Simulation summary

We ran HSE06+D3(BJ) on Hf9Zr6PSe20Te9 (P31m) and found that its N(E) within ~0.4 eV of E_F is 0.090 states/eV per atom.